DFT results

## (202̄1)-oriented hexagonal CoTc₃ surface [P6₃/mmc, No. 194]
r²SCAN results
surface energy γ: 3.0 J m-2

## (001)-oriented monoclinic Co₂PS₃ surface [P2₁, No. 4]
r²SCAN results
surface energy γ: 0.6 J m-2

## (111)-oriented cubic Ru₄Sc₁₁ surface [Fm3̄m, No. 225]
r²SCAN results
surface energy γ: 1.4 J m-2

## (201̄)-oriented monoclinic Pt₆Si₅ surface [P2₁/m, No. 11]
r²SCAN results
surface energy γ: 1.7 J m-2